Computed values

formula	space group	system	theory	remark	result
W2TiGeSi5	I4mm, No. 107	(001) biaxial strain, ε = +2%	DFT-LDA	-	density of electronic states g(E) within roughly 0.2 eV on either side of the Fermi level 0.253 states/eV per atom
GeSi4C5	Cm, No. 8	(100) biaxial strain, ε = +1.5%	DFT (PBEsol)	-	density of electronic states g(E) within roughly 0.2 eV on either side of the Fermi level 0.114 states/eV per atom; E_strain 3.408 meV atom⁻¹; direction-averaged in-plane stress σip (positive for tension) 2.947 GPa
NbMoS4	P-6m2	-0.75% uniaxial strain along [11-20]	PBE+D3(BJ)	-	density of electronic states g(E) within roughly 0.2 eV on either side of the Fermi level 0.427 states/eV per atom; E_strain 0.652 meV atom⁻¹; uniaxial stress (+ tensile, − compressive) -1.398 GPa
Ba2NbSnO6	P4/mmm, No. 123	(110) biaxial strain, ε = -0.8%	DFT (PBE)	doubtful	density of electronic states g(E) within roughly 0.2 eV on either side of the Fermi level 0.151 states/eV per atom
Ge2SiC	P3m1	at 1.5 GPa	DFT-LDA	-	density of electronic states g(E) within roughly 0.2 eV on either side of the Fermi level 0.425 states/eV per atom; avg. Fermi velocity vF 6.168 10⁵ m/s
In2Al2PAs3	R3m, No. 160	(11-20) biaxial strain, ε = -0.8%	BLYP	-	density of electronic states g(E) within roughly 0.2 eV on either side of the Fermi level 0.453 states/eV per atom
MoAg	Cmmm, No. 65	(010) biaxial strain, ε = -2.4%	WC	-	density of electronic states g(E) within roughly 0.2 eV on either side of the Fermi level 0.712 states/eV per atom; avg. Fermi velocity vF 5.705 10⁵ m/s
VReS2Se2	P-6m2, No. 187	-	r2SCAN meta-GGA	doubtful: the cells may be in different spin or electronic states, so their differences needn't come from the stated change	density of electronic states g(E) within roughly 0.2 eV on either side of the Fermi level 0.437 states/eV per atom; spin polarisation of the electronic states near the Fermi level -5.90 %
TiTaCo6	P4/mmm, No. 123	under biaxial strain of +4.5% in the (100) plane, other dimensions fixed	DFT (PBE)	-	density of electronic states g(E) within roughly 0.2 eV on either side of the Fermi level 1.077 states/eV per atom; spin polarisation of the electronic states near the Fermi level -86.67 %; largest atomic spin magnetic moment 1.143 μ_B; E_strain 59.44 meV atom⁻¹; direction-averaged in-plane stress σip (positive for tension) 16.64 GPa
Ru	-	under an applied pressure of 4 GPa	DFT (PBEsol)	-	density of electronic states g(E) within roughly 0.2 eV on either side of the Fermi level 0.752 states/eV per atom; avg. Fermi velocity vF 7.105 10⁵ m/s
alpha-Pt2Si	-	(001) biaxial strain, ε = -1%	r2SCAN meta-GGA	-	density of electronic states g(E) within roughly 0.2 eV on either side of the Fermi level 0.228 states/eV per atom; avg. Fermi velocity vF 11.57 10⁵ m/s; E_strain 3.422 meV atom⁻¹; direction-averaged in-plane stress σip (positive for tension) -3.659 GPa
NaLiV2Se4	P2/m	+1.5% uniaxial strain along [001]	DFT (PBEsol)	-	density of electronic states g(E) within roughly 0.2 eV on either side of the Fermi level 1.006 states/eV per atom; spin polarisation of the electronic states near the Fermi level 99.34 %; largest atomic spin magnetic moment 1.850 μ_B; E_strain 0.845 meV atom⁻¹; uniaxial stress (+ tensile, − compressive) 0.992 GPa
Sn2SbAuTe5	P3m1, No. 156	constrained to the Ge2SbAuTe5 lattice	DFT (PBEsol)	-	density of electronic states g(E) within roughly 0.2 eV on either side of the Fermi level 0.450 states/eV per atom
RuCo2NiSi4	R-3m, No. 166	uniaxial strain ε = -1.2% along [11-20]	DFT (PBEsol)	-	density of electronic states g(E) within roughly 0.2 eV on either side of the Fermi level 0.387 states/eV per atom
Ti3NiSi4	Pm, No. 6	ε = +1.5% along [010], all other strain components zero	r2SCAN meta-GGA	-	density of electronic states g(E) within roughly 0.2 eV on either side of the Fermi level 0.541 states/eV per atom
CuCdInO3	P3m1, No. 156	under an applied pressure of 20 GPa	r2SCAN meta-GGA	-	density of electronic states g(E) within roughly 0.2 eV on either side of the Fermi level 0.289 states/eV per atom
Sr2TiFeO6	Fm-3m, No. 225	uniaxial strain ε = +1.5% along [110]	r2SCAN meta-GGA	doubtful	density of electronic states g(E) within roughly 0.2 eV on either side of the Fermi level 0.144 states/eV per atom; spin polarisation of the electronic states near the Fermi level 96.91 %; largest atomic spin magnetic moment 3.387 μ_B; E_strain -17.38 meV atom⁻¹
vacancy-ordered double perovskite Rb2WCl6	-	under biaxial strain of -3% in the (111) plane, other dimensions fixed	r2SCAN meta-GGA	-	density of electronic states g(E) within roughly 0.2 eV on either side of the Fermi level 1.082 states/eV per atom
RuCoNi2Al4	R-3m, No. 166	(0001) biaxial strain, ε = +1.6%	revPBE	-	density of electronic states g(E) within roughly 0.2 eV on either side of the Fermi level 0.447 states/eV per atom; spin polarisation of the electronic states near the Fermi level 13.48 %; largest atomic spin magnetic moment 0.821 μ_B
MoSb	P63/mmc, No. 194	-	DFT (PBE)	-	density of electronic states g(E) within roughly 0.2 eV on either side of the Fermi level 0.657 states/eV per atom
SiSn	R3m	-	DFT (PBE)	doubtful	density of electronic states g(E) within roughly 0.2 eV on either side of the Fermi level 0.095 states/eV per atom
rock-salt LaS	-	-	r2SCAN meta-GGA	-	density of electronic states g(E) within roughly 0.2 eV on either side of the Fermi level 0.554 states/eV per atom; avg. Fermi velocity vF 7.238 10⁵ m/s
Co2PGe	P-6m2, No. 187	-	DFT-LDA	-	density of electronic states g(E) within roughly 0.2 eV on either side of the Fermi level 0.574 states/eV per atom; avg. Fermi velocity vF 5.158 10⁵ m/s
Fe4Co3Pd	Cmmm	-	r2SCAN meta-GGA	-	density of electronic states g(E) within roughly 0.2 eV on either side of the Fermi level 0.732 states/eV per atom; spin polarisation of the electronic states near the Fermi level -63.34 %; largest atomic spin magnetic moment 3.112 μ_B